Simulation summary

With PBEsol, we obtain for orthorhombic Zr4CN2O (space group Cmmm) a DOS near E_F (about ±0.4 eV) of 0.288 states/eV per atom, a G_VRH of 139.9 GPa, a VRH-averaged elastic modulus E of 351.4 GPa, an ω_max(Γ) of the simulation cell of 670.1 1/cm, an energy relative to the composition-weighted average of Zr4C3O and Zr4N3O in their Cmmm forms of -29.94 meV per atom and a Poisson's ratio (Voigt–Reuss–Hill average) of 0.256.

Calculations on a substitutional tin impurity at the vanadium site in rhombohedral Ti2V2C3N (space group R-3m) (1-in-8 replacement) with r2SCAN+SOC yield a DOS near E_F (about ±0.4 eV) of 0.425 states/eV per atom.

Calculations on trigonal Ba3YSb2O9 (space group P-3m1) with HSEsol yield a DOS near E_F (about ±0.4 eV) of 0.071 states/eV per atom.

Calculations on LaY2Ga6 (space group P-31m) with MGGAC yield a DOS near E_F (about ±0.4 eV) of 0.385 states/eV per atom.